rhombohedral CuY2Mg3 (R-3m, #166), Fe on the Cu site, 1/4 substitution / r2SCAN meta-GGA (remark: doubtful) / net spin magnetization integrated over the cell 2.685 μB
La2Ag2SiSn (P3m1), (11-20) surface, 7.0 Å film / SG4 / mean density of states in a window of roughly ±0.2 eV centred on E_F 0.685 states/eV per atom
monoclinic LaCa5N4(010) slab (C2/m, #12), 5.4 Å thick / HSE06 hybrid DFT / calculated band-gap energy 0.00 eV
tetragonal FeSc2Mg(110) slab (P4/mmm, #123), 11.0 Å thick / HSEsol / calculated band-gap energy 0.00 eV
La2AlSi (Amm2), (010) surface, 6.7 Å film / PBEsol+SOC / mean density of states in a window of roughly ±0.2 eV centred on E_F 1.253 states/eV per atom
monoclinic Sn5CdTe6 (C2/m, #12) / r2SCAN meta-GGA / lattice parameter along the a axis 7.748 Å / unit cell dimension b 13.41 Å / c 7.747 Å
monoclinic Cd2Cu2Ba2S5 (C2/m, #12) / optB88-vdW (remark: doubtful: it includes the strain energy of another functional's geometry) / E_form -1.23 eV/atom
monoclinic Ga7P4Sb3 (Cm, #8), neutral Sb antisite on the P site (site 3 of 4), relative to the pure elements, supercell of 42 atoms / DFT (PBEsol) / E_f 0.45 eV
NbRhAs2 (Pnma) / MACE-MPA-0 (machine-learned potential) (remark: without LO-TO splitting) / highest optical phonon frequency at Γ 205 cm-1
geikielite (TiMgO3), Lu on the Ti site, 1/8 substitution / MS1 / net spin magnetization integrated over the cell 1 μB / maximum site-projected spin moment 0.109 μB
Cs2RbInI4 (P2/m), Te substituting for I (next to 3 Cs, 1 In and 2 Rb), 1 in 16 / r2SCAN+rVV10 / net spin magnetization integrated over the cell 1 μB / maximum site-projected spin moment 0.251 μB
orthorhombic InMgSr3(001) slab (Cmcm, #63), 11.5 Å thick / r2SCAN meta-GGA / mean density of states in a window of roughly ±0.2 eV centred on E_F 0.660 states/eV per atom
rhombohedral OsKF6 (R-3, #148), neutral F monovacancy, relative to the pure elements, supercell of 24 atoms / DFT (PBEsol) / E_f 4.30 eV
orthorhombic ZnIr4Ca2Ge3 (C222, #21), Sb on the Ge site (5-fold site), 1/9 substitution / BEEF-vdW / mean density of states in a window of roughly ±0.4 eV centred on E_F 0.396 states/eV per atom
orthorhombic BiSeI (Pnma, #62), Br on the I site, 1/8 substitution / TPSS (remark: doubtful: it includes the strain energy of another functional's geometry) / ΔE_sub -0.34 eV
monoclinic Ag2CaBa2S4 (C2/m, #12) / DFT (PBEsol) / electron effective mass m* 0.30 mₑ
Ta3B2, film, in (101) orientation,, ca. 9 Å thick / DFT (PBEsol) / mean density of states in a window of roughly ±0.2 eV centred on E_F 0.496 states/eV per atom
monoclinic HfSbTe (C2/m, #12), neutral Te monovacancy, 30 atoms per supercell / r2SCAN meta-GGA / mean density of states in a window of roughly ±0.4 eV centred on E_F 0.238 states/eV per atom
monoclinic RbCsO2Cl(010) slab (Cm, #8), 9.7 Å thick / HSE06 hybrid DFT (remark: doubtful) / CBM depth below vacuum 4.08 eV
BeOsSi (I4mm), (110) surface, 10.5 Å film / SG4 / surface energy γ 2.60 J/m2
tetragonal NiTiGe2(100) slab (P4/nmm, #129), 11.0 Å thick / r2SCAN meta-GGA / mean density of states in a window of roughly ±0.2 eV centred on E_F 0.688 states/eV per atom
tetragonal Ti6C2O(001) slab (P42/mnm, #136), 13.7 Å thick / HSEsol / mean density of states in a window of roughly ±0.2 eV centred on E_F 0.448 states/eV per atom
orthorhombic Al3Pt3ZrHf2 (Amm2, #38) / r2SCAN meta-GGA / density 11.79 g/cm³ / mean separation ⟨d⟩ between zirconium and its 11 closest neighbors 2.991 Å
monoclinic RbFrO4(010) slab (C2/m, #12), 4.3 Å thick / DFT (PBEsol) / work function Φ 3.52 eV